DFT results

With PBEsol, we obtain for delafossite ScCuO2 (R-3m) (+1% (10-10) biaxial strain) an out-of-plane strain normal to (10-10) of -0.820 %.
Calculations on CdHgTe2 (P-4m2) with Stillinger-Weber (force field) yield an average volume per atom of 33.8 Å³/atom.
Calculations on AgAl3 (P63/mmc) with r2SCAN yield a density ρ of 4.368 g cm⁻³, an average nearest-neighbor distance ⟨d_NN⟩ of 2.641 Å, a lattice constant a of 4.504 Å, a c-axis lattice parameter of 8.171 Å and an average distance from the Ag site to its 11 nearest neighbors of 2.809 Å.
With PBEsol, we obtain for hcp Mg (P63/mmc) a ρλ along the c-axis of 9.015 10⁻¹⁶ Ω m².
Calculations on tetragonal KCdP (P4/nmm) with PBEsol yield an average volume per atom of 25.0 Å³/atom.
Calculations on trigonal TaTiSi (P3m1) with PW91 yield a DOS near E_F (about ±0.2 eV) of 0.700 states/eV per atom, a mean Fermi velocity ⟨v_F⟩ of 3.359 10⁵ m/s, a Drude plasma energy ħω_p averaged over directions of 3.927 eV, a basal-plane Drude plasma energy ħω_p of 4.703 eV, a c-axis Drude plasma frequency of 1.427 eV and a direction-averaged ρλ of 13.63 10⁻¹⁶ Ω m².
Calculations on tetragonal LaRuSi3 (I4mm) with PBEsol yield a ΔE_f of -0.77 eV atom⁻¹.
With PBEsol, we obtain for rhombohedral NaTiSe2 (R-3m) an average volume per atom of 20.3 Å³/atom.
Calculations on Mo with PBE+SOC yield a DOS near E_F (about ±0.2 eV) of 0.609 states/eV per atom and a mean Fermi velocity ⟨v_F⟩ of 8.032 10⁵ m/s.
With PBEsol, we obtain for tetragonal Ti2VC3 (I4/mmm) a C33 of 609.2 GPa, a C44 of 187.5 GPa, a ν (Hill average) of 0.212, a v_L (polycrystal) of 10.21 km/s, a shear sound speed (polycrystalline) of 6.173 km/s and a Debye temperature Θ_D from the average sound velocity of 959.7 K.
With PBEsol, we obtain for B1 NaBr an electron effective mass m* of 0.31 mₑ.
Calculations on tetragonal HfRuNiSi2 (I-4m2) with PBEsol (remark: without LO-TO splitting) yield an ω_max(Γ) of 546 cm-1.
With PBEsol, we obtain for cubic LaIn3 (Pm-3m) (remark: without LO-TO splitting) an ω_max(Γ) of 145 cm-1.
With LDA, we obtain for trigonal ScAlAs2 (P3m1) a softest optical mode frequency at q = 0 (negative if unstable) of 48.38 cm-1.
With PBE+D3(BJ), we obtain for MgO (+3% shear, axes [001] and [110]) an electron effective mass m* of 0.35 mₑ.
Calculations on ScGaAl2N4 (P4mm) (+2% uniaxial strain along [001]) with PBEsol yield a lattice constant a of 2.985 Å, a c-axis lattice parameter of 8.524 Å, a density ρ of 4.914 g cm⁻³, an average nearest-neighbor distance ⟨d_NN⟩ of 2.039 Å, a shortest Sc–X distance (X in the first shell) of 2.112 Å and a distance from Sc to its farthest first-shell neighbor of 2.279 Å.